Calculated properties

Formula; Space group; Theory; Remark; Mixing enthalpy with respect to Fd-3m ZnRh2O4 and Fd-3m CdRh2O4 [meV/atom]
ordered Zn0.5Cd0.5Rh2O4; F-43m, no. 216; LDA; doubtful: it includes the strain energy of another functional's geometry; 14.45